Calculated properties

When a (001) slab of orthorhombic Pd8AuIn2 in No. 71 (12.0 Å film) is calculated with PBEsol, the surface energy per unit area is 1.6 J m⁻².
We ran vdW-DF-cx on TaMo3ReS10 in Cm (remark: doubtful: it includes the strain energy of another functional's geometry) and found that its ΔEf is -1.1 eV per atom.
When Cu-site Cd (Cd_Cu) in tetragonal CsK4CuO2Se in No. 123 (1 in 4) is calculated with r2SCAN+D4, the net magnetic moment of the simulation cell (spin only) is 1 μ_B and the largest atomic spin magnetic moment is 0.095 μ_B.
We ran r2SCAN on the (10-10) surface of Sc3PtGa2Al3 in P-62m (5.8 Å film) and found that its surface energy per unit area is 1.8 J m⁻².
We ran r2SCAN on a (110) slab of orthorhombic CaPtH4 in No. 71 (12.0 Å film) and found that its ionization energy is 5.8 eV.
When a (10-10) slab of hexagonal Hf6GaP2 in No. 189 (18.5 Å film) is calculated with r2SCAN+SOC, the density of electronic states g(E) within roughly 0.2 eV on either side of the Fermi level is 0.590 states/eV per atom.
We ran HSEsol on the (10-10) surface of CaPd4Ga2Al in R-3m (6.2 Å film) and found that its work function is 3.9 eV.
When a (100) slab of tetragonal CaAu4Cd2 in No. 139 (10.6 Å film) is calculated with r2SCAN, the work function is 4.6 eV.
We ran HSE06 on Sb substituting for Se in BaSrSe2O6 in R-3 (1 in 8) and found that its lattice parameter a is 5.879 Å, its unit cell dimension c is 18.23 Å, its doped-site bond distance d_avg, averaged over the 3 nearest neighbours is 1.888 Å and its ΔV_atom/V_atom is 0.275 %.
We ran PBEsol on a thin (010)-oriented layer of Ca6Pd5Ag (about 15 Å thick ({110} on the underlying cubic axes)) and found that its work function is 2.9 eV.
When a sheet of TiS2 in C2/m (2 layers) is calculated with r2SCAN+D3(BJ), the ionization energy is 6.0 eV.
In the lab, undoped MgSe (zinc blende, F-43m) shows a band gap of 4.05 eV (300 K). We ran N12-SX on Se-site Sn (Sn_Se) in wurtzite MgSe (1 in 24) and found that its computed maximum bandgap in the neighbourhood of the Fermi energy is 0.997 eV, its computed energy of the lowest unoccupied state relative to the highest occupied state is 0.731 eV, its net magnetic moment of the simulation cell (spin only) is 2 μ_B and its largest atomic spin magnetic moment is 0.610 μ_B.